Calculated properties

We ran LDA on GaBN2 (C2/m) (using the AlBN2 cell parameters) and found that its calculated Eg^dir is 2.633 eV.
When Ti4TaC5 (I4/m) is calculated with HSE06, the atomic volume is 10.2 A^3/atom.